Calculated properties

zinc blende GaN with Li on 8.33% of the cation sites and P on 8.33% of the cation sites (stress-free, one quasi-random Ga40Li4P4N48 cell) was studied in DFT (LDA) (remark: not checked against measurements), where its energy relative to the wurtzite phase equals -63.8 meV per formula unit.